Computed values

CaCl2 (Fm-3m), +2.25% shear strain between [110] and [001] by DFT-PBEsol => static ε_r 9.8; vs experiment: unstrained CaCl2 (deformed rutile, Pnnm): static permittivity = 10.5
Hf3Ge3N8 (Imm2) by r²SCAN+D3(BJ)-ATM => static ε_r 27.3
CaFCl (P4/nmm), keeping the SrFCl lattice by r²SCAN+D3(BJ) => static ε_r 23.6
Sc5InN6 (P2/m) by DFT-PBE (remark: doubtful) => static ε_r 56.6
ZnTe (zinc telluride), -1.5% biaxial (001) strain at constant perpendicular cell length by DFT-PBE (remark: doubtful) => static ε_r 11.5; vs experiment: unstrained ZnTe (zincblende, F-43m): static permittivity = 9.7 (300 K)
Cu2InAlO4 (copper indium aluminum oxide) (P2/m) by DFT-PBE (remark: doubtful) => static ε_r 9.8
AlGaN2 (P3m1) by DFT-PBE => static ε_r 9.7
rutile-type zirconia (P42/mnm) by DFT (LDA) => static ε_r 31.9; vs experiment: ZrO2 (phase not stated): static permittivity = 25 (gate dielectric)
rock salt silver chloride by DFT (LDA) => static ε_r 11.4; vs experiment: static permittivity = 11.15 (298 K)
CdZn3S3Se (Cm), +1.6% biaxial (001) strain at constant perpendicular cell length by DFT-r2SCAN => static ε_r 9.3
Cs2S3 (dicesium trisulfide) (Cmc21), keeping the Cs2Se3 lattice by DFT-PBEsol => static ε_r 8.2
quartz-type beryllium fluoride (P3121), shear strain of +1.5% between the [11-20] and [0001] directions by DFT-PBE => static ε_r 3.4